hexagonal ordered Zr2CTe0.5Se0.5 (P-6m2) by DFT (PBEsol) -> density of states within about 0.4 eV of the Fermi level 0.245 states/eV per atom
ZrNi2Si2 (I4/mmm), Mg substituting for Ni, 1 in 10 by optB88-vdW -> density of states within about 0.4 eV of the Fermi level 0.499 states/eV per atom
rock salt InTe, silicon substitutional on indium, 1-in-16 replacement by DFT (r2SCAN) -> density of states within about 0.4 eV of the Fermi level 0.420 states/eV per atom
Hf2Ti3VN6 (Pm), neutral V-on-Ti antisite (site 1 of 3), 24-atom cell by DFT (r2SCAN) (remark: doubtful) -> density of states within about 0.4 eV of the Fermi level 0.400 states/eV per atom, net spin moment of the cell 4.999 μB, largest spin moment on one atom 1.801 μB
tetragonal Pd5AuCu2 (I4/mmm), neutral gold vacancy, supercell size: 32 atoms by DFT (PBEsol) -> density of states within about 0.4 eV of the Fermi level 0.935 states/eV per atom
beta-Nb2C, lanthanum substitutional on niobium, with 16.7% lanthanum by WC -> density of states within about 0.4 eV of the Fermi level 0.650 states/eV per atom
Sc5Si3 (P63/mcm), neutral Sc vacancy (8-fold site), 32-atom cell by rVV10 -> density of states within about 0.4 eV of the Fermi level 0.668 states/eV per atom
NiCu7 (P2/m) by HSE03 -> density of states within about 0.4 eV of the Fermi level 0.286 states/eV per atom
tetragonal TiNbWAl5 (P4/mmm) by HISS -> density of states within about 0.4 eV of the Fermi level 0.325 states/eV per atom
tetragonal CaCrNiAs2 (I-4m2) by r²SCAN+rVV10 (remark: doubtful) -> density of states within about 0.4 eV of the Fermi level 0.373 states/eV per atom, spin polarisation near the Fermi level 63.30 %, largest spin moment on one atom 2.744 μB
tetragonal Zr2Pd9Al (P4/mmm), tantalum substitutional on zirconium, 1-in-4 replacement by HSE03 -> density of states within about 0.4 eV of the Fermi level 0.105 states/eV per atom
Ag4Al3 (P1) by DFT (PBEsol) -> density of states within about 0.4 eV of the Fermi level 0.302 states/eV per atom
CoPt2Ni2 (I4mm), Ag substituting for Pt (next to 4 Co, 4 Ni and 4 Pt), 1 in 10 by DFT (r2SCAN) -> density of states within about 0.4 eV of the Fermi level 0.955 states/eV per atom, spin polarisation near the Fermi level -64.01 %, net spin moment of the cell 21.38 μB, largest spin moment on one atom 2.139 μB
CaLa2CSn (P2/m), Ga substituting for Sn, 1 in 6 by DFT (PBEsol) -> density of states within about 0.4 eV of the Fermi level 0.510 states/eV per atom
orthorhombic InGaAlSb3 (Amm2) by DFT (r2SCAN) -> density of states within about 0.4 eV of the Fermi level 0.309 states/eV per atom
LaFe (P63/mmc), neutral La vacancy, 32-atom cell by DFT (PBEsol) -> density of states within about 0.4 eV of the Fermi level 1.266 states/eV per atom, spin polarisation near the Fermi level -5.07 %, net spin moment of the cell 17.49 μB, largest spin moment on one atom 1.326 μB